DFT results

MgZnTe2 (magnesium zinc telluride) in R3m by DFT-PBEsol -> V/N 30.6 Å³/atom